First-principles data

When CrO(PO4) (space group No. 85) is calculated with r2SCAN meta-GGA, the magnetic moment is 0.1 μB/atom.
We ran r2SCAN meta-GGA on CsYO2 (space group No. 194) and found that its magnetic moment is 0.0 μB/atom.
We ran r2SCAN0 on K4Ta2Se9 (space group No. 2) and found that its magnetic moment is 0.0 μB/atom.
We ran r2SCAN meta-GGA on Y4C3 (space group I-43d) and found that its magnetic moment is 0.0 μB/atom.